Calculated properties

Calculations on the reaction Hf(NMe2)4 → Hf(NMe2)3* + NMe2* (Hf(NMe2)4 = tetrakis(dimethylamido)hafnium) at a full inhibitor layer of 1-hexyne (bound by BuCCH → C6H9* + ½ H2; 6.1 per nm²), less one molecule per cell, on Cu (111), bare (surface cell area 1.48 nm², p = 10 Pa) with transition-state theory on optB88-vdW//r2SCAN+rVV10 (remark: not checked against measurements; a surface atom is drawn up, over an unknown barrier; from a constrained structure, not a true saddle; its electronic state is in doubt; the inhibitors move aside, over an unknown barrier; with estimated vibrations) yield a log10 of the rate constant of the reaction from the adsorbed state in s⁻¹ (250 °C) of -30.9.
With transition-state theory on optB88-vdW//r2SCAN+rVV10, we obtain for the reaction InCp → C5H4In* + H* (by C-H scission, on the surface's metal atoms; InCp = (cyclopentadienyl)indium) on bare TiN(100) (1.16 nm² cell, gas at 10 Pa) (remark: r2SCAN+rVV10 missed its lab check on sticking probabilities; its electronic state is in doubt; with estimated vibrations) a log10 of the rate constant of the reaction from the adsorbed state in s⁻¹ (250 °C) of -2.8.
Calculations on the reaction O-H* + HfCl4 → O-HfCl3* + HCl at a full inhibitor layer of ethanol (bound by EtOH + OH* → C2H5O* + H2O; 5.9 per nm²) on OH-terminated amorphous HfO2 (6.7 OH nm⁻²) (surface cell area 1.19 nm², p = 10 Pa) with transition-state theory on HSE06-D3(BJ)//r2SCAN+rVV10 (remark: not checked against measurements; one patch of a glass that a learned potential made; with estimated vibrations) yield a log10 of the rate constant of the reaction from the adsorbed state in s⁻¹ (250 °C) of -2.5.
Calculations on the reaction PhSH → SPh* + H* (by S-H scission; PhSH = benzenethiol) on OH-terminated amorphous Al2O3 (7.2 OH nm⁻²) (surface cell area 1.11 nm², p = 10 Pa) with transition-state theory on ωB97M-V//r2SCAN+rVV10 (remark: r2SCAN+rVV10 missed its lab check on sticking probabilities; one patch of a glass that a learned potential made; the slab has a lower form; with estimated vibrations) yield a log10 of the rate constant of the reaction from the adsorbed state in s⁻¹ (250 °C) of 2.8.
Calculations on the reaction [C5H5N]H* + Ru(EtCp)2 → [C5H5N]Ru(EtCp)* + EtCpH (Ru(EtCp)2 = bis(ethylcyclopentadienyl)ruthenium) at a full inhibitor layer of pyridine (bound by pyridine + H* → C5H6N*; 1.4 per nm²), less one molecule per cell, on OH-terminated amorphous TiO2 (4.1 OH nm⁻²) (surface cell area 1.46 nm², p = 10 Pa) with transition-state theory on rev-vdW-DF2//r2SCAN+rVV10 (remark: not checked against measurements; one patch of a glass that a learned potential made; with estimated vibrations) yield a log10 of the rate constant of the reaction from the adsorbed state in s⁻¹ (250 °C) of -5.9.
With transition-state theory on optB88-vdW//r2SCAN+rVV10, we obtain for the reaction [S]* + MoO2Cl2 → Cl* + [S]MoO2Cl* at a full inhibitor layer of hexanethiol (bound by HexSH → C6H13* + S* + ½ H2; 2.6 per nm²) on Mo (110), bare (surface cell area 1.54 nm², p = 10 Pa) (remark: not checked against measurements; from a constrained structure, not a true saddle; with estimated vibrations) a log10 of the rate constant of the reaction from the adsorbed state in s⁻¹ (400 °C) of 10.0.
Calculations on the reaction O-H* + MoOF4 → O-MoOF3* + HF at a full inhibitor layer of (dimethylamino)trimethylsilane (bound by SiMe3(NMe2) + H* → SiC3H9* + C2H7N; 2.8 per nm²) on OH-terminated amorphous SiO2 (4.1 OH nm⁻²) (surface cell area 1.45 nm², p = 10 Pa) with transition-state theory on rev-vdW-DF2//r2SCAN+rVV10 (remark: not checked against measurements; an unconfirmed saddle; one patch of a glass that a learned potential made; the slab has a lower form; with estimated vibrations) yield a log10 of the rate constant of the reaction from the adsorbed state in s⁻¹ (400 °C) of -0.2.
With transition-state theory on HSE06-D3(BJ)//r2SCAN+rVV10, we obtain for the reaction [C2H5O]* + Ru(EtCp)2 → EtCp* + [C2H5O]Ru(EtCp) (Ru(EtCp)2 = bis(ethylcyclopentadienyl)ruthenium) at a full inhibitor layer of ethanol (bound by EtOH + OH* → C2H5O* + H2O; 4.5 per nm²), less one molecule per cell, on monoclinic ZrO2(-111), hydroxylated (4.5 bridging OH per nm²) (surface cell area 1.33 nm², p = 10 Pa) (remark: not checked against measurements; a higher saddle may lie on the way; from a constrained structure, not a true saddle; the constraint may raise the top; with estimated vibrations) a log10 of the rate constant of the reaction from the adsorbed state in s⁻¹ (250 °C) of -26.6.
With transition-state theory on ωB97M-V//r2SCAN+rVV10, we obtain for the reaction Mo(CO)6 → MoC6O6(NH2)* (in which the surface's Si-N bond parts, with what it took from the surface in brackets) at a full inhibitor layer of butylamine (bound by BuNH2 → C4H11N*; 1.7 per nm²) on amorphous Si3N4 film surface with NH2 and NH site densities of 4.3 and 4.3 nm⁻², respectively (surface cell area 1.16 nm², p = 10 Pa) (remark: not checked against measurements; its edge-sharing tetrahedra may be unusually reactive; one patch of a glass that a learned potential made; the slab has a lower form; with estimated vibrations) a log10 of the rate constant of the reaction from the adsorbed state in s⁻¹ (250 °C) of -2.5.
Calculations on the reaction Hf(OtBu)4 → Hf(OtBu)3* + OtBu* (Hf(OtBu)4 = tetrakis(tert-butoxo)hafnium) at a full inhibitor layer of 3-hexyne (bound by hexyne → C6H9* + ½ H2; 3.4 per nm²), less one molecule per cell, on W (110), bare (surface cell area 1.48 nm², p = 10 Pa) with transition-state theory on rev-vdW-DF2//r2SCAN+rVV10 (remark: not checked against measurements; its electronic state is in doubt; with estimated vibrations) yield a log10 of the rate constant of the reaction from the adsorbed state in s⁻¹ (250 °C) of -16.0.
Calculations on the reaction N-H* + HfCp(NMe2)3 → N-Hf(NMe2)3* + CpH (HfCp(NMe2)3 = (cyclopentadienyl)tris(dimethylamido)hafnium) on AlN(0001) with θ(NH2) = 0.75 and θ(NH3) = 0.25 per top-layer Al atom (surface cell area 1.00 nm², p = 10 Pa) with transition-state theory on ωB97M-V//r2SCAN+rVV10 (remark: r2SCAN+rVV10 missed its lab check on sticking probabilities; a lower path may exist; the polar slab has an unscreened field; with estimated vibrations) yield a log10 of the rate constant of the reaction from the adsorbed state in s⁻¹ (250 °C) of -23.7.
With transition-state theory on optB88-vdW//r2SCAN+rVV10, we obtain for the reaction C4H12NSi* + H2 → C4H13NSi + H* at a full inhibitor layer of bis(dimethylamino)dimethylsilane (bound by SiMe2(NMe2)2 + H* → SiC4H12N* + C2H7N; 3.1 per nm²) on OH-terminated amorphous Ta2O5 (4.7 OH nm⁻²) (surface cell area 1.27 nm², p = 10 Pa) (remark: r2SCAN+rVV10 missed its lab check on layers' densities and losses; from a constrained structure, not a true saddle; one patch of a glass that a learned potential made; the slab has a lower form; with estimated vibrations) a log10 of the rate constant of the reaction from the adsorbed state in s⁻¹ (250 °C) of -14.7.
With transition-state theory on rev-vdW-DF2//r2SCAN+rVV10, we obtain for the reaction Ru(C6H6)(chd) → Ru(chd)* + C6H6* (Ru(C6H6)(chd) = (benzene)(1,3-cyclohexadiene)ruthenium) at a full inhibitor layer of acetylacetone (enol) (bound by Hacac → C5H7O2* + ½ H2; 2.5 per nm²) on bare Ru(0001) (1.57 nm² cell, gas at 10 Pa) (remark: not checked against measurements; an upper limit; from a constrained structure, not a true saddle; the inhibitors move aside, over an unknown barrier; the true top may be higher; with estimated vibrations) a log10 of the rate constant of the reaction from the adsorbed state in s⁻¹ (250 °C) of -11.3.
Calculations on the reaction O-H* + MoCl5 → O-MoCl4* + HCl at a full inhibitor layer of butylphosphonic acid (bound by BuPO3H2 + OH* → PC4H10O3* + H2O; 1.4 per nm²) on a-WO3 with 4.1 OH/nm² (W native oxide model) (surface cell area 1.46 nm², p = 10 Pa) with transition-state theory on HSE06-D3(BJ)//r2SCAN+rVV10 (remark: not checked against measurements; from a constrained structure, not a true saddle; one patch of a glass that a learned potential made; the products lie above the transition state; with estimated vibrations) yield a log10 of the rate constant of the reaction from the adsorbed state in s⁻¹ (400 °C) of 2.9.
Calculations on the reaction MoCl5 → MoCl4* + Cl* at a full inhibitor layer of aniline (bound by aniline + OH* → C6H6N* + H2O; 2.7 per nm²) on a-MoO3 with 4.1 OH/nm² (Mo native oxide model) (surface cell area 1.46 nm², p = 10 Pa) with transition-state theory on rev-vdW-DF2//r2SCAN+rVV10 (remark: not checked against measurements; a structure isn't fully relaxed; from a constrained structure, not a true saddle; one patch of a glass that a learned potential made; with estimated vibrations) yield a log10 of the rate constant of the reaction from the adsorbed state in s⁻¹ (400 °C) of 10.3.